Simulation summary

When LiAuSn (P63/mmc) is calculated with r2SCAN, from the optical spectrum, the plasma energy of the free electrons is 6.52 eV.
We ran r2SCAN+rVV10 on RbKNa (Imma) and found that its lowest optical vibration at Γ is -12 cm⁻¹ and its highest vibration at Γ, without the longitudinal shift is 119 cm⁻¹.
When Cs₂Se (Pnma) is calculated with r2SCAN meta-GGA, the electronic permittivity is 3.86.
When PtAsS (P-6m2) is calculated with r2SCAN meta-GGA, the volume is 37 Å³ per atom.